body-centered cubic niobium metal(110) surface, 11.5 Å thick film by DFT-PBE (remark: doubtful: it includes the strain energy of another functional's geometry) → specific surface energy 2.08 J m-2 [measured: Nb (Im-3m): mean surface energy 2.1 J/m² (high temperature, near melting point)]